First-principles data

diffusive transport of silver along the Σ3[1-10](112) symmetric tilt GB in rhodium (fcc) | PBEsol (remark: the same calculation in r2SCAN missed its lab check) | Q = E_f + Em along [1-10] (E_f = 0 if no defect must form): 2.67 eV | Q = E_f + Em along [11-1] (E_f = 0 if no defect must form): 2.86 eV | minimum activation energy over directions, referenced to bulk diffusion: -1.15 eV | difference between grain-boundary and bulk activation energies plus segregation energy (lowest-barrier direction): -1.52 eV
cobalt diffusion along the coincidence-site-lattice interface between copper (111) and nitrogen-terminated TiN(111), matched at 4:3 surface cells, rotated by 30°, TiN strained by -2.4% and -2.4% | r2SCAN (remark: this method missed its lab check; an idealized interface) | Q = E_f + Em along [-101] (E_f = 0 if no defect must form): 1.07 eV | Q = E_f + Em along [1-21] (E_f = 0 if no defect must form): 1.07 eV | minimum activation energy over directions, referenced to bulk diffusion: -0.92 eV | difference between grain-boundary and bulk activation energies plus segregation energy (lowest-barrier direction): -1.20 eV
F diffusion along the Σ5(310)[001] STGB in fcc Ir | PBEsol (remark: the same calculation in r2SCAN missed its lab check) | Q = E_f + Em along [001] (E_f = 0 if no defect must form): 2.31 eV | Q = E_f + Em along [1-30] (E_f = 0 if no defect must form): 1.39 eV | minimum activation energy over directions, referenced to bulk diffusion: -1.88 eV | difference between grain-boundary and bulk activation energies plus segregation energy (lowest-barrier direction): -3.56 eV
Ru diffusion along the Σ3 (111)[1-10] symmetric tilt grain boundary in bcc Mo | RPBE (remark: the same calculation in r2SCAN missed its lab check) | Q = E_f + Em along [1-10] (E_f = 0 if no defect must form): 2.02 eV | Q = E_f + Em along [11-2] (E_f = 0 if no defect must form): 2.02 eV | minimum activation energy over directions, referenced to bulk diffusion: -1.48 eV | difference between grain-boundary and bulk activation energies plus segregation energy (lowest-barrier direction): -2.55 eV